1. K₂H₇F₉ (space group No. 1): HSE06 calculated min. direct gap 9.41 eV
2. Ra3Y2O5Se (space group P4/mmm): HSE06 calculated min. direct gap 3.53 eV
3. Rb₃ScAs₂ (space group No. 72): HSE06 calculated min. direct gap 1.27 eV
4. Na₇O₂Cl₃ (space group No. 139): HSE06 calculated min. direct gap 3.58 eV
5. Sc₈Sn₄O₁₁F₁₀ (space group No. 1): r²SCAN+rVV10 calculated min. direct gap 2.63 eV
6. Sr₂OsH₆ (space group No. 225): HSE06 calculated min. direct gap 3.73 eV
7. CsTcO4 (space group Pnma): HSE06 calculated min. direct gap 5.13 eV
8. Ra₂TeF₂ (space group No. 139): HSE06 calculated min. direct gap 3.39 eV
9. half-Heusler LuNiSb (space group No. 216): HSE06 calculated min. direct gap 1.48 eV
10. Be₂AsI (space group No. 122): HSE06+D3 calculated min. direct gap 2.40 eV, ρ 4.64 g/cm^3
11. orthorhombic YF3 (space group Pnma): r2SCAN calculated min. direct gap 8.67 eV
12. perovskite CaZrS₃: r2SCAN calculated min. direct gap 1.55 eV